Calculated properties

Calculations on K3GaTe3 (P21/c) with r2SCAN+rVV10 yield an electron m* (∥ b) of 0.60 m_0, a me* at 8° from the ab-plane normal of 0.88 m_0 and an effective electron mass at 8° to the a direction of 1.9 m_0.
Calculations on CrSbS₄ (C2/m, no. 12) with r2SCAN+rVV10 yield an electron m* (∥ b) of 0.99 m_0, a me* at 6° from the ab-plane normal of 1.9 m_0 and an effective electron mass at 6° to the a direction of 4.6 m_0.
Calculations on C₁₉H₁₃N₅O₂ (Cc, no. 9) with r2SCAN+rVV10 yield an effective electron mass at 5° to the c direction of 17 m_0 and a CB effective mass me* at 5° from the a* direction of 45 m_0.
Calculations on C₉H₇CrO₃ (P1̄, no. 2) with r2SCAN+rVV10 yield a me* at 3° from [011̄] of 4.2 m_0 and an effective electron mass at 15° to the a direction of 35 m_0.
With r2SCAN meta-GGA, we obtain for Ca₂PF (Pmmn, no. 59) an electron m* (∥ a) of 0.23 m_0, an electron m* (∥ b) of 0.31 m_0 and an electron mass parallel to the c-axis of 5.4 m_0.
Calculations on LiTbS₂ (R3̄m, no. 166) with r2SCAN meta-GGA yield a me* in the ab plane of 0.44 m_0 and an electron mass parallel to the c-axis of 0.54 m_0.
Calculations on ZnNiP₂O₇ (P1̄, no. 2) with r2SCAN+U yield a me* at 13° from the ab-plane normal of 33 m_0.
With r2SCAN+rVV10, we obtain for Ba₂PbB₂S₆ (C2/m, no. 12) an electron m* (∥ b) of 0.35 m_0, a me* at 10° from [101̄] of 0.38 m_0 and a me* at 12° from [101] of 1.2 m_0.
With r2SCAN+U, we obtain for Sr₃MgCoO₆ (C2/c, no. 15) an effective electron mass at 3° to the a direction of 3.8 m_0, a me* at 3° from the ab-plane normal of 8.2 m_0 and an electron m* (∥ b) of 20 m_0.
Calculations on CsLaO₂ (R3̄m, no. 166) with r2SCAN meta-GGA yield a me* in the ab plane of 0.49 m_0 and an electron mass parallel to the c-axis of 0.74 m_0.
With r2SCAN meta-GGA, we obtain for GaAlS₃ (Pnma, no. 62) an electron m* (∥ b) of 0.23 m_0, an electron m* (∥ a) of 1.6 m_0 and an electron mass parallel to the c-axis of 2.7 m_0.
Calculations on CdIn₂CrCl₆ (I4/m, no. 87) with r2SCAN+U+rVV10 yield a me* in the ab plane of 1.2 m_0 and an electron mass parallel to the c-axis of 1.1 m_0.